We ran PBEsol+SOC on tetragonal V₇Cr (space group #139) and found that its density of states within about 0.2 eV of the Fermi level is 1.609 states/eV per atom.